Calculated properties

compound & symmetry & case & method & remark & result \\
\hline
C diffusion along the coincidence interface of Cu(111) with bcc Ta(110) & - & matched at 14:10 surface cells, rotated by 10.2°, Ta strained by 3.1% and -2.7% & RPBE & the same calculation in r2SCAN missed its lab check; an idealized interface; may depend on the cell's width; the defect probably lies lower away from the interface & ΔE for moving the solute from its most stable bulk Cu site to the segregation site (negative = downhill) -3.29 eV \\
intermediate of the gas-phase reaction Ru(C2H5)Cp(CO)2 + C6H5OH → Ru(OC6H5)Cp(CO)2 + C2H6 & - & singlet, in which the incoming O or N is bound to a CO's carbon; second reactant: a molecular model of a phenolic hydroxyl; surface modeled: an oxidised carbon mask, or a resist & ωB97M-V//ωB97X-D3(BJ) & not checked against measurements & relative enthalpy at 298 K (vs. separated reactants) 61.1 kJ mol⁻¹ \\
uncovered (0001) face of ruthenium & - & C atom (bonded to H, 2 C and Zr, and to Ru of the surface) of intact adsorbed ZrCp(NMe2)3, coverage 0.99 per nm² & RPBE ΔSCF on r2SCAN+rVV10 geometries & its lab check passed, but had no case like this; partly dissociated, with a bond stretched by over 18% & E$_{B}$(C 1s) (E$_{F}$ = 0, calibrated to one experimental line) 284.49 eV \\
H at an interstitial site in amorphous In-W oxide (In:W = 14:1 at. ratio) & - & mean over sites & DD-PBE0 & a learned potential made the glass; not checked against measurements; some of its traps are shallow in r2SCAN, and may ionise in a larger cell & E$_{rel}$ of OH next to two trapped electrons (charge -1, hydride taken as zero) -0.64 eV \\
H$_{2}$O* dissociation to OH* + H* on I/Mo(321) with 6.3 I atoms/nm² & - & 1.11 nm² cell & RPBE//rev-vdW-DF2 & any barrier to entering the layer is left out & E$_{TS}$ − E(gas-phase reactant) 0.42 eV \\
bare Co(0001) & - & surface Co atom (bonded to 9 Co, and to C of the adsorbate; 0.1 Å above the adsorbate-free surface's top heavy atom; one of 5 alike) beside the adsorbed product of the step ZnEt* → Zn* + Et* (earlier: ZnEt2 dissociates at its bond to Et), coverage 1.19 per nm² & r2SCAN+rVV10 & the product may have lower forms & lower end of the Co–Co bond-length range 2.43 angstrom; d$_{max}$(Co–Co) 2.51 angstrom; bond length between surface Co and adsorbate C 2.20 angstrom \\
cluster of 6 Mo atoms on the bare IrO$_{2}$(110) surface & - & unreacted with the surface & r2SCAN+rVV10 & this method missed its lab check; may include a change of the surface itself; a larger cell may hold a lower, longer shape; rests on an intact structure that is metastable against reacting with the surface; the thin slab distorts & ΔE(upright or heaped − flat-lying) -0.08 eV \\
θ-CuAl$_{2}$ with Mg substituted on Cu sites at the (112)[1$\bar{1}$0] symmetric tilt grain boundary & - & substituting for Cu 1.5 Å from the boundary plane, one solute atom per 0.83 nm² & r2SCAN & not checked against measurements & segregation energy E$_{seg}$ (zero: solute substituting in bulk CuAl$_{2}$, negative: bound) -0.30 eV \\
β-Si3N4(0001) with 6.0 OH and 6.0 NH per nm² & - & reaction O-H* + Si2Cl6 → O-Si(SiCl3)Cl2* + HCl (first ligand exchange; SiCl3 = trichlorosilyl), 1.50 nm² cell & RPBE//r2SCAN+rVV10 & not checked against measurements & final-state energy with the by-product desorbed, referenced to the isolated reactants 0.49 eV \\
gaseous MoH2Cl3 & - & name: trichlorodihydridomolybdenum & binary-encounter-Bethe (BEB) theory on G0W0 levels//ωB97X-D3(BJ) & not checked against measurements & total electron-impact ionization cross section Q$_{ion}$(70 eV) 16.2 Å²; total electron-impact ionization cross section Q$_{ion}$(100 eV) 15.6 Å²; total electron-impact ionization cross section Q$_{ion}$(200 eV) 12.1 Å²; total electron-impact ionization cross section Q$_{ion}$(500 eV) 6.96 Å²; total electron-impact ionization cross section Q$_{ion}$(1000 eV) 4.18 Å² \\
monolayer MoS$_{2}$ with 1.4 F per nm² added & - & recoil ejection of SF2 from the surface, kick along the outward normal to the group SF2 as a whole, which has 3 S-Mo bonds to the surface and whose S lies 1.35 Å below the highest atom, 1.40 nm² cell at 0 K, one trajectory after a recoil of 2.554 eV & r2SCAN molecular dynamics & may be off, as the trajectory didn't conserve energy well & z(24.39 fs) − z(0) for SF$_{2}$ 0.560 angstrom; z(83.23 fs) − z(0) for SF$_{2}$ 1.01 angstrom; z(151.88 fs) − z(0) for SF$_{2}$ 1.51 angstrom; z(204.19 fs) − z(0) for SF$_{2}$ 2.02 angstrom \\
amorphous oxide of In and Zn in the atomic ratio 1:5 & - & O atom (of a hydroxyl; neighbours Zn at 1.98 Å (which has 4 O), Zn at 2.01 Å (4 O), Zn at 2.07 Å (4 O); H at 0.982 Å; 0.98 Å from the defect) at two interstitial H from a split H2 (charge 0; as one H on metal and a hydroxyl; the metals nearest to either H are Zn at 1.7 Å, Zn at 1.7 Å, Zn at 2.3 Å, Zn at 2.4 Å and Zn at 2.6 Å) & HSE06 on r2SCAN geometries & such values missed their lab check; a learned potential made the glass & C_Q(¹⁷O) -5.25 MHz; quadrupolar asymmetry parameter η$_{Q}$ 0.62 \\
AlN(10$\bar{1}$0) passivated with OH on Al and H on N, one on each top-layer atom & - & reaction O-H* + WF6 → O-WF5* + HF (first ligand exchange), 0.93 nm² cell & transition-state theory on ωB97M-V//r2SCAN+rVV10 & r2SCAN+rVV10 missed its lab check on barriers; other bonds change too; the products lie above the transition state & log10 of the rate constant in s⁻¹ from the adsorbed state at 100 °C 8.0; log10 of the rate constant in s⁻¹ from the adsorbed state at 200 °C 9.1; log10 of the rate constant in s⁻¹ from the adsorbed state at 300 °C 9.9; log10 of the rate constant in s⁻¹ from the adsorbed state at 400 °C 10.4 \\
zinc-blende ZnS(110), with one H2S for each top Zn, a third of them split into SH and H & - & band of the S-H stretch of weakly hydrogen-bonded SH bonded to Zn (one mode per cell), 1.2 nm² cell & r2SCAN+rVV10 & rough for a hydrogen-bonded group & anharmonic frequency (Morse estimate) 2441 cm^-1 \\
MFM capacitor at V = 0 (film: Pca21 Hf$_{0.5}$Zr$_{0.5}$O$_{2}$ (001), both electrodes: IrO$_{2}$ (100) with O termination) & - & 8 cation planes thick, ordered alloy, rutile IrO2 strained to fit the film, abrupt single-domain model, polarization counted from cubic fluorite, with 1/2 N added for each outermost cation at its top interface, polarized away from the top interface & LDA on r2SCAN+rVV10 geometries & not checked against measurements; an electrode reconstructed; the reference film became distorted at an interface; includes any change in the interface's reconstruction & excess-N formation energy E$_{f}$ relative to the stoichiometric interface (μ$_{N}$ from N$_{2}$ at 0 K, uncorrected) 1.65 eV per N added \\
decomposition of Si$_{3}$H$_{8}$* to SiH$_{3}$SiHSiH$_{3}$* + H* over silicon-terminated tetragonal WSi$_{2}$(112) with preadsorbed fluorine (14.5 atoms/nm²) & - & 1.24 nm² cell & harmonic transition-state theory on r2SCAN+rVV10//rev-vdW-DF2 & the same calculation in rev-vdW-DF2 missed its lab check on clean surfaces' barriers; the layer has a lower arrangement that the search missed; the surface itself rearranges; counts from the reactant's rearranged layer; the top may be too high, as its layer is in a higher form than the reactant's; may include a further rebuilding of the surface & log10(s$_{r}$) at 300 °C, with s$_{r}$ the reactive sticking coefficient without blocking by the layer -6.4 \\
initially bare Cu(111), then modified (added S: 18.2 per nm²) & - & recoil ejection of S from the surface, kick along the outward normal to the S atom, which has 3 S-Cu bonds to the surface and is outermost, 0.66 nm² cell at 0 K & RPBE on r2SCAN geometries & the same calculation in r2SCAN missed its lab check on differences between elements' cohesive energies & ΔE for removal of neutral S to infinity (all atoms frozen) 3.97 eV \\
wurtzite ZnO & P63mc & Ag on Zn's site next to a vacancy of Zn, in its lowest form at each charge & HSEsol & not checked against measurements & ΔV$_{rel}$ (q = -1, E$_{F}$ = E$_{V}$) 1.4 Å^3; relaxation volume ΔV$_{rel}$ of the -1 charge state, Fermi energy at the conduction band edge -1.0 Å^3; change in formation energy per unit tensile biaxial strain in the (001) plane for charge state -1 with the Fermi level at the valence band maximum -21 meV/%; dE_f/dε for uniaxial stress ∥ [100] (ε > 0 in tension, q = -1, E$_{F}$ = E$_{VBM}$, min. over orientations) -35 meV/%; upper limit over orientations of the formation energy vs. tensile strain slope, uniaxial stress along [100], charge -1, Fermi energy at the valence band edge 9 meV/% \\
InGaZnO$_{4}$ (R3m) containing 1.4×10²¹ cm⁻³ of Mn_Zn defects (11.1% of Zn sites) & - & crystal with Ga and Zn in separate layers, periodic array of neutral dopants, at the undoped r2SCAN lattice, no spin-orbit coupling & HSE06 on r2SCAN geometries & not checked against measurements; the valence band edge is ill-defined & computed centroid of the lowest majority-spin in-gap impurity band above the VBM 0.19 eV; computed E$_{IB}$,bottom − E$_{V}$ for the lowest majority-spin impurity band in the gap 0.16 eV; computed maximum energy of the lowest majority-spin defect band in the gap above the valence band edge 0.22 eV; occupation of the lowest in-gap majority-spin impurity band 100 %; manganese share of the lowest majority-spin impurity-derived band in the band gap 56 %; share on Mn's neighbours of the lowest majority-spin impurity band in the gap 22 % \\
additional gallium atom in the amorphous Ta$_{2}$O$_{5}$ matrix & - & Fermi level at mid-gap & DD-PBE0 on r2SCAN geometries & not checked against measurements; a learned potential made the glass & most stable charge state 3 e \\
amorphous SiO$_{2}$ surface with 4.1 OH groups per nm² & - & band of the C-C stretch of CH2 bonded to C and Si (mixed with the C-C stretch of CH3 bonded to C; rock of CH3 bonded to C; one mode per cell) at the reacting site before the step O-H* + O-Si(nPr)Cl2* → (O)2Si(nPr)Cl* + HCl (earlier: Si(nPr)Cl3 binds at O-H and loses Cl as HCl), 1.5 nm² cell & rev-vdW-DF2 & one small patch, and a learned potential made the glass & mean internuclear distance r of the bonds taking part in the stretch 1.540 angstrom \\
zinc-blende AlAs & - & As vacancy complexed with As-site C, charge +2, Cs symmetry & PBEsol at r2SCAN's lattice & the structure may be metastable in r2SCAN & average distance between the defect C and its 3 neighbouring Al atoms in a supercell of 64 lattice sites sampled at a single k-point 1.996 angstrom \\
unsupported 6-cation-layer (100) slab cleaved from ferroelectric o-Hf$_{0.5}$Zr$_{0.5}$O$_{2}$ (Pca21) & - & polar axis c, Hf and Zr in alternate planes, 1×2 cell, bare, doped with 2 Nd for Hf and 1 O vacancy per 51 Å² cell, dopants in the second cation layer at the face with the lower vacuum level before doping & r2SCAN+rVV10 & not checked against measurements; the doped film is only metastable & mean CN_eff(Nd) 6.05; average length of the bonds formed by neodymium 2.363 angstrom; mean Nd Bader charge 2.13 e; minimum Nd–Nd separation 3.53 angstrom; shortest Nd–V_O distance 2.01 angstrom; average change in bond vectors far from the dopants 0.02 angstrom \\
Mo$_{3}$Si & No. 223 & Co interstitial defect & r2SCAN & - & partial charge on cobalt from Bader analysis -0.84 e; Co magnetic moment 0 Bohr magnetons; defect relaxation volume 16.2 Å^3; nearest Co–Mo separation 2.17 angstrom; nearest Co–Si separation 2.24 angstrom \\
amorphous In-Ga-Zn oxide (In:Ga:Zn = 10:1:1) & - & In atom (bonded to 6 O; 3.70 Å from the defect) at an O vacancy holding one H (charge -1; as H on metal; the missing O was bonded to 3 In and 1 Zn; nearest metals In at 2.1 Å, In at 2.1 Å, Zn at 2.2 Å, In at 2.6 Å and Zn at 3.7 Å) & HSE06 on r2SCAN geometries & such values missed their lab check, which had only other elements; a learned potential made the glass; it may ionize in a larger cell; metals trap two of the electrons, and in HSE06 such forms are almost never as stable as charge +1 & C_Q (e²qQ/h) of ¹¹⁵In -106 MHz \\
reaction of Sn(CH$_{3}$O)Cl$_{3}$ with CH$_{3}$OH to form Sn(CH$_{3}$O)$_{2}$Cl$_{2}$ and HCl in the gas phase & - & - & PBE0-D3(BJ)//ωB97X-D3(BJ) & - & heat of reaction ΔH at 298 K 57.7 kJ mol⁻¹ \\
amorphous indium gallium zinc oxide with an atomic ratio of In:Ga:Zn = 1:3:2 & - & Ga atom (bonded to 4 O; 3.69 Å from the defect) at interstitial H (charge -1; as H on metal; nearest metals Ga at 1.6 Å, Zn at 1.8 Å, Ga at 3.1 Å, In at 3.2 Å and Ga at 3.3 Å) & HSE06 on r2SCAN geometries & such values missed their lab check; a learned potential made the glass; usually not the lowest form at this charge & ⁷¹Ga QCC (C_Q) 15.1 MHz \\
YAl$_{3}$N$_{4}$ & No. 8 & Y-site Gd, an ordered alloy, in the growth that favours it most, with chemical potentials relative to the elements of -2.62 eV for Gd and -2.89 eV for Y & r2SCAN with HSE06 band edges & the host itself is unstable; the chemical potentials are unsure; the guest's 4f shell is frozen; not checked against measurements & E$_{f}$(q = 0, E$_{F}$ = E$_{VBM}$) 0.16 eV; defect formation energy with E$_{F}$ halfway between the VBM and CBM 0.16 eV \\
Ge–Sn oxidation by H$_{2}$O$_{2}$(aq) in GeSn modeled as the GeF$_{3}$-SnH$_{3}$ cluster & - & 3 further explicit waters, etchant at 1 mol/L, multistep oxidation & ωB97M-V/C-PCM//B3LYP-D4 & this method missed its lab check; no saddle was found, so a constrained structure stands in for it & activation free energy from the separated reactants to the first transition state (Ge–O bond formation) at 25 °C 32.7 kJ mol⁻¹ \\
H diffusion along the coincidence interface of Rh(111) with bcc Ta(110) & - & matched at 6:5 surface cells, rotated by 19.5°, Ta strained by -0.4% and -2.4% & r2SCAN & this method missed its lab check; an idealized interface; the defect probably lies lower away from the interface & interstitial H E$_{m}$ ∥ [$\bar{1}$01] 0.45 eV; interstitial H E$_{m}$ ∥ [1$\bar{2}$1] 0.45 eV \\
Nb(CH$_{3}$)$_{3}$Cl$_{2}$* dissociation to Nb(CH$_{2}$)(CH$_{3}$)$_{2}$Cl$_{2}$* + H* on the (10$\bar{1}$2) face of Si-terminated NbSi$_{2}$ carrying 6.5 CH$_{3}$ per nm² & - & 1.53 nm² cell & harmonic transition-state theory on r2SCAN+rVV10//rev-vdW-DF2 & the same calculation in rev-vdW-DF2 missed its lab check on clean surfaces' barriers; the surface itself rearranges; the barrier may be far too high, as the path may not begin at the reactant's lowest pose; the saddle has no imaginary mode on a rigid slab; the layer rearranges into a higher form than its reference, and a lower one may exist; may include a further rebuilding of the surface; may be too fast, as any rise to the separated fragments isn't counted & log₁₀ of the forward rate constant k$_{f}$ (s⁻¹) at 200 °C -4.3; log₁₀ of the forward rate constant k$_{f}$ (s⁻¹) at 300 °C -2.2; log₁₀ of the forward rate constant k$_{f}$ (s⁻¹) at 400 °C -0.7 \\
uncovered (110) face of tantalum & - & Cl atom (in ClSi; bonded to Si) of reacted SiHCl3 (split into ClSi (on Ta), H (on Ta) and 2 × Cl (on Ta)), coverage 0.81 per nm² & r2SCAN ΔSCF on r2SCAN+rVV10 geometries & not checked against measurements; other products may be lower & Cl 2p3/2 BE shift (after adding the work function of the surface without adsorbates, reference: Cl attached to Si in SiHCl$_{3}$ vapor) -2.94 eV; Cl 2p3/2 BE shift, initial-state part (adsorbate-free surface WF added, reference: Cl bonded to Si in gas-phase SiHCl$_{3}$) -0.38 eV; Cl 2p3/2 BE shift due to final-state effects, referenced to Cl bound to Si in SiHCl$_{3}$ vapor (WF of the adsorbate-free surface added to the BE) -2.56 eV \\